First-principles data

[r2SCAN+rVV10] In3Te2Se2(001) in C2/m: vacuum work function = 4.69 eV